| crystal | space group | case | functional | remark | result |
|---|---|---|---|---|---|
| rhombohedral PtTi3S8 | No. 166 | CB electrons | r2SCAN + SOC | The undoped crystal's own electrons and holes change the coefficient by 10 μV/K or more up to 10¹⁸ per cm³ at 300 K, up to 10¹⁹ at 600 K and up to 10²⁰ at 900 K, and the second set's often at heavier doping and lower temperature too. Those values, of which some even have their sign reversed, hang on the gap, and on giving electrons and holes the same relaxation time. r2SCAN usually makes a gap too narrow. HSE06 gives these bands a gap of 0.74 eV | 300 K Seebeck coefficient when doped to 1e+18 carriers per cubic centimeter -466 μV K⁻¹; 300 K Seebeck coefficient when doped to 1e+19 carriers per cubic centimeter -291 μV K⁻¹; 300 K Seebeck coefficient when doped to 1e+20 carriers per cubic centimeter -142 μV K⁻¹; 300 K Seebeck coefficient when doped to 1e+21 carriers per cubic centimeter -91 μV K⁻¹ |
| orthorhombic PtSnSe | No. 29 | CB electrons | r2SCAN + SOC | The undoped crystal's own electrons and holes change the coefficient by 10 μV/K or more up to 10¹⁸ per cm³ at 600 K and up to 10¹⁹ at 900 K, and the second set's often at heavier doping and lower temperature too. Those values hang on the gap, and on giving electrons and holes the same relaxation time. r2SCAN usually makes a gap too narrow. HSE06 gives these bands a gap of 0.67 eV | 300 K Seebeck coefficient when doped to 1e+18 carriers per cubic centimeter -364 μV K⁻¹; 300 K Seebeck coefficient when doped to 1e+19 carriers per cubic centimeter -192 μV K⁻¹; 300 K Seebeck coefficient when doped to 1e+20 carriers per cubic centimeter -87 μV K⁻¹; 300 K Seebeck coefficient when doped to 1e+21 carriers per cubic centimeter -35 μV K⁻¹ |
| monoclinic NaMg(SO4)F·2H2O | No. 11 | CB electrons | r2SCAN + SOC | - | 300 K Seebeck coefficient when doped to 1e+18 carriers per cubic centimeter -410 μV K⁻¹; 300 K Seebeck coefficient when doped to 1e+19 carriers per cubic centimeter -219 μV K⁻¹; 300 K Seebeck coefficient when doped to 1e+20 carriers per cubic centimeter -72 μV K⁻¹ |
| Ba2Ag2SbP | P-6m2 | electrons | HSE06 + SOC | - | 300 K Seebeck coefficient when doped to 1e+18 carriers per cubic centimeter -508 μV K⁻¹; 300 K Seebeck coefficient when doped to 1e+19 carriers per cubic centimeter -313 μV K⁻¹; 300 K Seebeck coefficient when doped to 1e+20 carriers per cubic centimeter -140 μV K⁻¹; 300 K Seebeck coefficient when doped to 1e+21 carriers per cubic centimeter -58 μV K⁻¹ |